Simulation summary

[DD-r²SCAN] theta-Al₂O₃, complex formed by nitrogen at the oxygen position and hafnium at the aluminum position, most stable geometry for each charge state (remark: not checked against measurements): relaxation volume of the defect with charge -2, electron chemical potential at the VBM = 16.2 Å³, relaxation volume of the defect with charge -2, electron chemical potential at the CBM = 1.7 Å³, dE_f/dε_∥ ((001) biaxial strain, tension positive, charge state -2, E_F = E_VBM) = -374 meV/%, first derivative of the defect formation energy with respect to tensile strain, [100] uniaxial stress, q = -2, Fermi level pinned at the top of the valence band = -137 meV/%